{"compound": "monoclinic Cs₂LaBiSe₄", "space_group": "P2/m, No. 10", "method": "r2SCAN meta-GGA", "mean interatomic distance between cesium and its 6 nearest neighbouring atoms [Å]": 3.630}